Simulation summary

monoclinic Mg2Ge2SbAs3 (C2) by HSE06 hybrid DFT => mixing energy relative to MgGeAs2 and MgGeSb2 in the I-42d structure 12.76 meV/atom